Computed values

Al2Te5 [I4/m]; HSE06; computed band gap 1.86 eV
C2Ge2Nb3Ti [P3m1], Zr_Ti defect, 1 of 4 replaced; PET-OMat-S (machine-learned potential); substitution energy 0.04 eV
Br5Li3Tl2 [C2/m]; r²SCAN; hole mass (harmonic mean over directions) 0.697 m_e
HfMgPt2Sb2 [Fdd2], neutral Mg_Pt defect, 24 atoms per supercell, pure elements as reference; r²SCAN; defect formation energy 4.61 eV
HfO4Si(110) surface [I4_1/amd], 7.0 Å thin film; vdW-DF-C09; electron affinity 3.57 eV
Co2Ni5Pd [R3m]; vdW-DF-C09; density of states within about 0.4 eV of the Fermi level 1.375 states/eV per atom; spin polarisation near the Fermi level -63.23 %; largest spin moment on one atom 1.704 μB
chalcopyrite MgP2Si, Y_Mg defect, 1 of 10 replaced; r²SCAN; substitution energy 0.36 eV
1T-PtSe2 [P-3m1], Fe substituting for Pt, 1 in 9; MGGAC; density of states within about 0.4 eV of the Fermi level 0.148 states/eV per atom; spin polarisation near the Fermi level -9.84 %; net spin moment of the cell 0.938 μB; largest spin moment on one atom 1.119 μB
Pt3Ru5 [C2/m]; r²SCAN; volume 14.2 Å³ per atom
Au2BaGaSi [P4/nmm]; MACE-MPA-0 (machine-learned potential) (remark: without LO-TO splitting); top optical phonon 246 cm⁻¹
La6ZnBi2 [P-62m]; PBEsol; energy of formation -0.54 eV per atom
Br6NaRb2Sc [I4/m], neutral Br_i defect, 30-atom host supercell; DD-RSH-CAM (remark: doubtful); computed widest gap near the Fermi level 3.205 eV
Ag5Se4 [I4/m]; HSE06 (remark: doubtful: it includes the strain energy of another functional's geometry); energy of formation 0.00 eV per atom
Sc2Rh6B [Fm-3m], (111) surface, 4.6 Å film; HSE06 (remark: doubtful: it includes the strain energy of another functional's geometry); surface energy 2.24 J/m²
AlGa4InSb6 [P2]; AM05; computed gap between filled and empty levels 0.140 eV
γ-Nb4N3 [I4/mmm], Al substituting for Nb (5-fold site), 1 in 20; SevenNet-0 (machine-learned potential); substitution energy 0.49 eV
MnNi3 [I4/mmm]; PBEsol (remark: not the ground state); energy of formation -0.04 eV per atom
AlPdY4Zn2(10-10) surface [R-3m], 5.7 Å thin film; HSE06 (remark: doubtful: it includes the strain energy of another functional's geometry); surface energy 1.24 J/m²
AgCu2Sb2Sr(10-10) surface [P-3m1], 11.4 Å thin film; SOGGA; work function 4.34 eV
HfIr3 [Pm-3m]; PBEsol; shear modulus (Hill average) 167.5 GPa; Young's modulus (Hill average) 425.0 GPa; elastic constant C11 447.0 GPa; elastic constant C12 236.2 GPa; elastic constant C44 228.5 GPa; Poisson's ratio (Hill average) 0.269
Au4Cu4Ge [I4/mmm], Cd_Au defect, 1 of 12 replaced; r²SCAN; density of states within about 0.4 eV of the Fermi level 0.278 states/eV per atom
Nb3Cr [Fm-3m], (110) surface, 6.7 Å film; SOGGA (remark: doubtful); density of states within about 0.2 eV of the Fermi level 1.283 states/eV per atom
Ca2NNiPt [P4/mmm], Pb_Pt defect, 1 of 6 replaced; rev-vdW-DF2; density of states within about 0.4 eV of the Fermi level 0.480 states/eV per atom
ordered Cd0.5Zn0.5S(010) surface [Cm], 3.9 Å thin film; HSE06; ionization potential 6.67 eV
AsSbSnSr2 [P-1]; optB88-vdW; computed gap between filled and empty levels 0.160 eV
CS2Ta2, Nb_Ta defect in a sheet, 1 of 14 replaced; N12; work function 5.25 eV
ClIRb(100) surface [P-1], 13.7 Å thin film; r²SCAN; mean distance to the nearest neighbour 3.020 Å; distance between the film's outermost nuclei 11.55 Å; shortest distance between two atoms 2.767 Å
1T'-TaTe2, La_Ta defect (site 1 of 2), 1 of 9 replaced; HSE06+D3(BJ) (remark: doubtful: it includes the strain energy of another functional's geometry); substitution energy -0.22 eV
Au2PtZn [P4/mmm], Ni_Au defect, 1 of 16 replaced; PET-OMat-S (machine-learned potential); substitution energy 0.07 eV
Mo4TaW3 [Pmmm], neutral V_W defect (site 1 of 2), 32-atom host supercell; LDA; density of states within about 0.4 eV of the Fermi level 0.603 states/eV per atom
CoPt2(10-10) surface [P-62m], 6.3 Å thin film; PBEsol; density of states within about 0.2 eV of the Fermi level 1.322 states/eV per atom; spin polarisation near the Fermi level -62.76 %; largest spin moment on one atom 2.155 μB
LaCoSb2 [P4/nmm], (101) surface, 11.9 Å film; HSE06; computed band gap 0.00 eV